nickel (Ni) (No. 225), loosely packed step along the [11-2] direction on the (111) facet, no reconstruction, monolayer-high, from the (354) vicinal surface with 9.8 Å wide terraces
functional: DFT-PBEsol
remark: the same calculation in r2SCAN+rVV10 missed its lab check
step formation energy per period: 854 meV
step formation energy per length: 201.4 meV/Å

W (Im-3m), step along [01-1] (that of faces tilted towards (111)) on the (211) surface, unreconstructed, one layer high, from the vicinal (855) surface with terraces 11.8 Å wide
functional: LDA on rescaled PBEsol geometries
remark: the same calculation in r2SCAN+rVV10 missed its lab check; not converged with the slab's thickness or the k-mesh; depends on the convention for the terraces' area, here their perpendicular projection
step formation energy per period: 448 meV
step formation energy per length: 100.8 meV/Å

cobalt (Co) (No. 225), [011] step on the (100) surface, no reconstruction, monolayer-high, from the (5 -1 1) vicinal surface with 6.1 Å wide terraces
functional: r2SCAN+rVV10 on rescaled PBEsol geometries
remark: this method missed its lab check
step formation energy per period: 353 meV
step formation energy per length: 142.4 meV/Å